Simulation summary

Ti₂NAs in P6₃/mmc, No. 194, neutral N vacancy defect, 32-site supercell
functional: HSE06
N(E) within ~0.4 eV of EF: 0.368 states/eV per atom

MgY₃Ag₄ in P4/mmm, No. 123
functional: LDA
N(E) within ~0.4 eV of EF: 0.763 states/eV per atom